At the r²SCAN level, ScZrSi (space group P-62m) (remark: With all its spins parallel, the crystal lies 15 meV per spin above this order in r2SCAN, which is far more than in the model. So its spins don't follow the model, and none of these values can be relied on) shows a Curie Weiss temperature of 482 K.

At the r²SCAN level, Ti<sub>2</sub>ZnGe<sub>3</sub> (space group Amm2) shows an absorption of a small sphere in water (400 to 700 nm) of 10 μm²/μm³ and an absorption of a small sphere in water (700 to 1350 nm) of 4.8 μm²/μm³.